DFT results

## a Si dangling bond (backed by three O) near the interface of SiO2 on Si0.5Ge0.5(001) strained to Si, 3.6 Å into the amorphous SiO2 from interface 2, total charge 0, reaction: Si• + H2S → Si-SH + H
RPBE results
remark: one path at one site in one model; an end point may not be fully relaxed; not checked against measurements
reaction energy (final less initial state): 0.31 eV

## tetragonal SrTiO₃, Ru_Ti center, charge +1, spin 3/2, about C1 symmetry, nucleus: O with 1 Ru at 1.94 Å, 1 Ti at 2.01 Å and 2 Sr at 2.67 to 2.74 Å, 1.94 Å from the atom with the most spin
DD-PBE0 on HSE06 geometries results
remark: some of the distortion may be the host's own
isotropic ¹⁷O hyperfine coupling a: -1.95 MHz
axial ¹⁷O hyperfine coupling b (A∥ = a + 2b): 3.79 MHz
quadrupole coupling eQVzz/h of ¹⁷O: -4.06 MHz
net spin on the atom (in its Voronoi cell): 0.132 electrons

## the reaction Si2H6* → 2 SiH3* on Co/Si-terminated CoSi(100) precovered with 1.3 iPr-amd per nm², 1.56 nm² cell, iPr-amd: N,N'-diisopropylacetamidinate
rev-vdW-DF2 results
remark: this method missed its lab check on clean surfaces' barriers; the barrier may be too high, as the path starts above the reactants' lowest state; the clean surface's cell may differ in width
energy of the transition state less that on the clean surface, both relative to the gas: 0.68 eV

## the gas-phase ion-pair formation e⁻ + AsCl2(SMe) → AsCl2⁻ + SMe⁺ (rearranged) + e⁻
ωB97M-V//ωB97X-D3(BJ) results
remark: not checked against measurements; a ground state's spin is unsure
thermochemical threshold energy at 0 K: 8.55 eV

## wurtzite AlN, Ga_Al–C_N pair, most stable configuration of each charge state
DD-r2SCAN results
remark: not checked against measurements
lowest principal value of the elastic dipole (positive if it expands the crystal) (charge -1, Fermi level at the valence band top): 2.1 eV
middle principal value of the elastic dipole (positive if it expands the crystal) (charge -1, Fermi level at the valence band top): 12.4 eV
highest principal value of the elastic dipole (positive if it expands the crystal) (charge -1, Fermi level at the valence band top): 12.4 eV

## β-Si₃N₄ (space group P6₃/m), Ti_Si–Si_N pair, most stable configuration of each charge state
DD-r2SCAN results
remark: not checked against measurements
relaxation volume (charge 0): 5.2 Å³

## diamond-cubic Ge (space group Fd-3m), interstitial C, at the measured lattice, charge +1, spin 1/2, about C2v symmetry
DD-PBE0 on HSE06 geometries results
net spin on all the C atoms: 0.59 electrons
net spin on all the Ge atoms: 0.41 electrons

## IrO2 (space group P42/mnm), interstitial S, most stable site, S takes a site of O and pushes that atom out, S next to 1 O, host O displaced off the lattice sites
r2SCAN meta-GGA results
Bader charge of S: 0.70 e
Bader volume of S: 11.0 Å³

## tetragonal PbTiO₃(001) thin film (space group P4mm) with iridium (001) top and bottom electrodes shorted together, 16 cation planes, lower termination TiO₂, upper termination PbO, face-centered cubic Ir epitaxially strained to the film, no intermixing, single domain
TASK on r2SCAN+rVV10 geometries results
remark: not checked against measurements; carriers spilled into the film in r2SCAN+rVV10, so barriers and fields reflect a pinned band edge, not the interface
difference between the polarities in the two interfaces' mean electron barrier (polarized up minus down): 0.86 eV

## ferroelectric Pca2_1 ZrO₂(111) film sandwiched between Ru(0001) electrodes under short-circuit conditions, 6 cation planes thick, hcp Ru strained to fit the film, abrupt single-domain model, polarization counted from cubic fluorite, with 1/2 H added for each outermost cation at its top interface, at the top electrode
PBEsol on r2SCAN+rVV10 geometries results
remark: the same calculation in r2SCAN+rVV10 missed its lab check; includes any change in the interface's bonding
change in the electron barrier on polarization switching (pointing away from the electrode minus toward it): -0.02 eV

## cubic diamond (C), Nb_C center, charge 0, spin 1/2, about D2d symmetry, nucleus: C with 4 C at 1.52 to 1.55 Å, 3.95 Å from the atom with the most spin, mean of 8 alike
DD-PBE0 on HSE06 geometries results
isotropic ¹³C hyperfine coupling a: 2.21 MHz
axial ¹³C hyperfine coupling b (A∥ = a + 2b): 0.53 MHz
net spin on the atom (in its Voronoi cell): 0.003 electrons

## amorphous HfO2, one triplet O2 molecule, at one cell's lowest site, centred 2.08 Å from the nearest atom of the undisturbed glass, closest contact O to O 2.29 Å, at rest
r2SCAN+rVV10 results
remark: a learned potential made the glass; bonds of the glass change; the search can miss sites where the gas takes an electron or reacts; the gas is partly an ion, which semilocal DFT favours
Bader charge of the molecule: -0.32 e
share of the free molecule's spin that stays on it: 0.82
bond length in the molecule: 1.250 Å
largest displacement of an atom of the glass: 0.73 Å
strain energy of the glass: 0.41 eV

## Ru diffusion along the Σ3 (111)[1-10] symmetric tilt grain boundary in bcc Mo
DFT (PBEsol) results
remark: the same calculation in r2SCAN missed its lab check
segregation energy from its most stable site in bulk Mo (negative if bound): -1.12 eV

## α-PbO2-type TiO2 with 1 La for Ti and 1 Sb for Ti in 16 formula units, lowest arrangement found, stress-free, space group P1
HSE06 on r2SCAN+rVV10 geometries results
remark: not checked against measurements; the α-PbO2-type cell is partly reconstructed; the α-PbO2-type cell's phonons weren't tested
computed band gap: 4.01 eV

## Si(111):Cl with a single Cl on every topmost Si atom, F atom (bonded to Si of the surface; F-surface Si 1.60 Å) of reacted ClF3 (split into Cl (on Si), 2 × F (on Si) and Cl2FSi (with Cl2Si from the slab, with no bond to the surface)), coverage 0.87 × 10¹⁴ cm⁻²
r2SCAN ΔSCF on r2SCAN+rVV10 geometries results
remark: not checked against measurements; other products may be lower
core-level F 1s binding-energy shift (relative to F bonded to Cl in gaseous ClF3, a mean over 3 such atoms): -2.25 eV
initial-state part of the F 1s shift (relative to F bonded to Cl in gaseous ClF3, a mean over 3 such atoms): -0.74 eV
final-state (screening) part of the F 1s shift (relative to F bonded to Cl in gaseous ClF3, a mean over 3 such atoms): -1.51 eV

## Mg/Sb co-substituted rutile TiO₂ (4 Mg and 8 Sb per 12 f.u., each replacing one Ti), minimum-energy configuration among those sampled, fully optimized, P42/mnm symmetry, axes as in undistorted rutile, ordered a ≤ b
PBEsol on r2SCAN+rVV10 geometries results
remark: not checked against measurements
mean Born effective charge of O along a: -1.95 e
mean Born effective charge of O along b: -1.95 e
mean Born effective charge of O along c: -2.09 e